Calculated properties

PBEsol on r2SCAN+rVV10 geometries predicts that N in place of O at the head-to-tail 90° domain wall on (101) in tetragonal PbTiO3 (charge -1, defect at (0.5, 0, 0.5) of the non-polar parent's cell, one defect per 89 Å² of wall) (remark: not checked against measurements; a lower bound) has a domain-wall motion barrier without the defect, for the same wall area of 0.047 eV.
LDA on r2SCAN+rVV10 geometries predicts that La_Al substitutional defect at the 180° DW on (10-10) in wz-AlN (IDB* boundary (zigzag), defect carrying charge 0, sheet density of one defect per 185 Å², wall translated with a flat profile) (remark: not checked against measurements) has a domain-wall motion barrier without the defect, for the same wall area of 5.791 eV.